Simulation summary

Crystal; Symmetry; Case; Method; Remark; Result
ordered Mg0.125Zn0.875Se; F-43m; Bi_Mg, an ordered alloy; DD-RSH-CAM; -; "ZPL (h⁺ capture at q = 0) 2.50 eV; lattice relaxation energy for hole capture by the 0 charge state 0.61 eV; avg. phonon energy (h⁺ capture at q = 0) 15 meV; S (Huang–Rhys, lower bound) for h⁺ capture at q = 0 40.8; crossing-point barrier for nonradiative multiphonon hole capture by the center in charge state 0 1.45 eV; free-to-bound emission peak (radiative hole capture, initial q = 0) 1.88 eV"
bixbyite In2O3; Ia-3; Hg_In, on the In site with 6 O neighbours at a mean 2.19 Å, net spin 1 μB at charge 0 and 0 μB at charge -1; HISS; such barriers missed their lab check, and real ones can be far lower; "height of the crossing point above the initial-state minimum in the configuration coordinate diagram, electron capture at q = 0 0.08 eV; activation barrier for capture of an electron at charge 0, Marcus model 0.13 eV"